First-principles data

## Cr3Si-type V3Ni, Cd_Ni center, 1 out of 8
AM05 results
remark: doubtful: it includes the strain energy of another functional's geometry
substitution energy: 2.20 eV

## (110) Hf3Cr2N5 surface (I4/mmm, tetragonal), 8.8 Å thick
r2SCAN+rVV10 results
density of states within about 0.2 eV of the Fermi level: 0.183 states/eV per atom
largest spin moment on one atom: 3.188 μB

## La2WMoC3 (Cm, monoclinic)
DFT (r2SCAN) results
volume: 16.5 Å³/atom

## Ge2SnF8 (C2/m), sheet, 2 layers
DFT (LDA) results
electron affinity: 4.02 eV

## LaAlTa2O8 (Cm, monoclinic), v_Al⁰ center, 48-atom simulation cell
SCAN+rVV10 results
net spin moment of the cell: 1 μB
largest spin moment on one atom: 0.679 μB

## CaPt2AlGe (P4/nmm, tetragonal), Ge_Al⁰ center, 30-atom simulation cell
DFT (r2SCAN) results
mean outward shift of the defect site's first shell of neighbours: 0.004 Å
largest shift of a host atom: 0.020 Å

## Y3Pd2Al7 (R-3m), Cd substituting for Pd, 1 in 8
DFT-PBEsol results
density of states within about 0.4 eV of the Fermi level: 0.475 states/eV per atom

## (010) SrAg2InGa surface (Imm2, orthorhombic), 8.9 Å thick
DFT-PBEsol results
work function: 3.58 eV

## Mo2S2SeTe (R3m, rhombohedral)
hybrid DFT (HSE06) results
remark: doubtful: it includes the strain energy of another functional's geometry
energy of formation: -0.69 eV/atom

## Zr2SnPtSe8 (P3m1, trigonal), P_Se center (site 3 of 8), 1 out of 32
optPBE-vdW results
calculated gap between filled and empty levels: 0.000 eV

## Nb4O5 (P4_2/nmc, tetragonal), vanadium replacing Nb, 1 out of 16
HSEsol results
density of states within about 0.4 eV of the Fermi level: 0.179 states/eV per atom

## CoPtNi3Al5 (P4mm, tetragonal)
DFT-PBEsol results
density of states within about 0.4 eV of the Fermi level: 0.468 states/eV per atom

## Ba6Pd2Zn, (11-20) film, about 8 Å thick (on the ordered crystal's own axes), with La for the outermost Ba
vdW-DF3-opt2 results
work function: 2.64 eV

## SnGe2N4 (I-42d, tetragonal), In_Sn center, 1 out of 4
DFT (r2SCAN) results
net spin moment of the cell: 1 μB
largest spin moment on one atom: 0.087 μB

## (110) Ag4SnSb surface (P4/mmm, tetragonal), 10.5 Å thick
DFT (r2SCAN) results
work function: 4.40 eV

## Fr2Zn2Te3 (C2/m), (010) surface, 6.7 Å film
r2SCAN+D3(BJ) results
remark: doubtful: the cell's symmetry or starting geometry may have kept it from a lower structure
ionization energy: 4.06 eV